Simulation summary

formula	symmetry	case	functional	remark	result
BaMoPO6	P312	-	PBEsol+SOC	-	magnetic moment 0.11 μB per atom
SeO2	Aea2	-	DD-PBE0	-	calculated smallest valence-to-conduction band gap at the same k-point 3.998 eV
Mn3FePt4	P4/mmm	-	TASK	not the ground state	electronic density of states near the Fermi level (within about 0.2 eV) 0.351 states/eV per atom; spin polarization near the Fermi level -38.21 %; max. atomic spin moment m_s 4.196 μ_B
CaNi4O8	R-3m	-	GGA-PBEsol	-	E_f -1.22 eV/atom
ordered Sn1.5Ge2.5Pb3	Cm	-	SG4	-	electronic density of states near the Fermi level (within about 0.4 eV) 0.189 states/eV per atom
tetragonal SrSnO3	I4/mcm	uniaxial ε_[110] = -3.6%, ε_⊥ = 0	HSE	-	strong-absorption onset (α = 10 μm⁻¹) 5.612 eV; reflectance R at λ = 589 nm 9.272 %; n at 589 nm 1.876; extinction coefficient k at 589 nm 0.000; n at 193 nm 2.099; extinction coefficient k at 193 nm 0.220
Na2MgGeS4	I-42m	-	DSH	-	calculated E_g 4.41 eV
FeCuC5N6O	I4mm	-0.8% biaxial strain parallel to (110)	GGA-PBEsol	-	average volume per atom 18.9 Å3/atom